Simulation summary

formula; case; functional; remark; Fermi-referenced O 1s XPS binding energy calibrated to a single measured peak [eV]
pristine Ru(0001); "O atom (bonded to C, and to Ru of the surface; one of 2 alike) of intact adsorbed RuCpEt(CO)2, adsorbate coverage of 0.99 per nm²"; RPBE ΔSCF on r²SCAN+rVV10 geometries; "its lab check passed, but had no case like this; at best metastable, as a reacted form is lower"; 530.85
bare (100) face of TiN; O atom (bonded to N, and to Ti of the surface) of intact adsorbed NO, adsorbate coverage of 0.86 per nm²; RPBE ΔSCF on r²SCAN+rVV10 geometries; its lab check passed, but had no case like this; 531.30